| compound | system | theory | remark | q(E<sub>F</sub> = E<sub>VBM</sub>), a-Si<sub>3</sub>N<sub>4</sub> [e] | stable charge state at the CBM of amorphous Si<sub>3</sub>N<sub>4</sub> [e] |
|---|---|---|---|---|---|
| N_O point defect near the interface of SiO<sub>2</sub> on Si<sub>3</sub>N<sub>4</sub> | at a depth of 0.3 Å in amorphous SiO<sub>2</sub> from interface 2, 2-fold coordinated by Si | TASK | one site in one model; shallow levels aren't counted | 0.00 | -1 |